First-principles data

Formula; Space group; Functional; Remark; Result
arsenopyrite-type RuSSb; -; a search for surface states (r2SCAN); may differ on a face or cut of like energy; "calculated in-gap extent of unoccupied surface states below the bulk CBM 0.35 eV; calculated intrusion of filled surface bands into the bulk gap 0.43 eV; calculated total in-gap energy width of surface states 0.78 eV"
C₂Nb₂Ta(01-15) surface; #166; r2SCAN; -; surface energy σ 2.12 J m⁻²
Cu₃N₅Sr₆; #105; r2SCANh; -; formation energy per atom -0.60 eV/atom
Ag₂₄O₃₂RuSb₇; #1; r2SCAN; -; formation energy per atom -0.74 eV/atom
BiHg₈; #2; LDA; -; "density ρ 13.86 g/cc; formation energy with respect to competing phases 13 meV atom⁻¹; N(E_F) 0.32 per eV per atom"
AlGeZr₂; #11; r2SCAN; -; calculated E_g 0.00 eV
GePt₈; #139; r2SCAN; -; bulk modulus B 255 GPa
La₃Pt₄Zn₄(001) surface; #71; r2SCAN; -; surface energy σ 1.16 J m⁻²
O₆TlY₃; #148; HSE06; -; calculated E_g 3.77 eV
Y2Sc2O; P4/mmm; r2SCAN+rVV10; -; area fraction of {001} facets in the Wulff shape 8.3 %
AgAlPd₂; #139; r2SCAN; -; formation energy per atom -0.52 eV/atom
AuInLa; #189; r2SCAN; -; formation energy per atom -0.87 eV/atom